DFT results

LaPtSi (I41md) by r2SCAN+rVV10 -> ΔHf -1.23 eV/atom
Ca2C2Te (C2/m) by DFT-r2SCAN -> mean atomic volume 22.4 Å³ per atom
V2Si2O7 (P-1), double counting: following, bands: r2scan, kelvin: 600 by r2SCAN+DMFT at 600 K -> smaller of the magnetic-ion shares of the valence and conduction band edge states in DMFT, taken as 0 when no gap exists or a wide band sets it 89 %
Al17O21N3 (P1) by GW (G0W0@r2SCAN) -> computed Eg 7.27 eV
Hf2GeN4 (Cmmm) by DFT-r2SCAN -> mass density 9.45 g cm⁻³, formation energy with respect to competing phases 293 meV/atom, E_coh per atom 6.12 eV/atom, D(EF) 0.09 per eV per atom
PtIrBr7 (P21/c) by r2SCAN+rVV10 -> mass density 6.46 g cm⁻³, formation energy with respect to competing phases 0 meV/atom, E_coh per atom 3.02 eV/atom
YCoSn (Pnma), double counting: fixed, bands: pbesol, kelvin: 600 by PBEsol+DMFT at 600 K with a fixed double counting, paramagnetic -> DMFT spectral gap in the paramagnetic state 0.0 eV, correlation-induced mass enhancement calculated with DMFT 1.54, Sommerfeld parameter γ per f.u. in dynamical mean-field theory (DMFT) 9.9 mJ/(mol K²), maximum persistent local moment μ_loc (one Cartesian component, paramagnetic DMFT) 0.43 Bohr magnetons, largest single-axis instantaneous local moment from dynamical mean-field theory 1.50 Bohr magnetons
BaHfTe2 (Pmmn) by DFT-r2SCAN (remark: the magnetic order is undecided) -> net magnetization 0.05 μB/atom
K3SmSb2 (Ibam) by HSEsol (remark: 4f moments left out) -> net magnetization 0.00 μB/atom
AgGeSb2 (Pm) by r2SCAN+rVV10 -> mean atomic volume 25.0 Å³ per atom
NaSr5Ti4V2N12 (P4mm) by DFT-r2SCAN -> maximum on-site magnetic moment 0.39 Bohr magnetons, μ_0M_s 0.00 T, magnitude of the spin polarization at the Fermi level 0.00 %, FM stabilisation energy against the most favourable competing order -7 meV per magnetic atom
LaRuF7 (P21/c) by r2SCAN+rVV10 -> ΔHf -3.10 eV/atom
Ga2HfO5 (P21/c) by DFT-r2SCAN -> mean atomic volume 10.4 Å³ per atom
Y4InN5 (P2/m) by DFT-r2SCAN -> mass density 6.04 g cm⁻³, formation energy with respect to competing phases 52 meV/atom, E_coh per atom 5.82 eV/atom
In5BiSe (P-3m1) by r2SCAN+rVV10 -> ΔHf -0.12 eV/atom
LiCuBeSiO4 (I-4) by DFT-HSE06 -> computed Eg 3.50 eV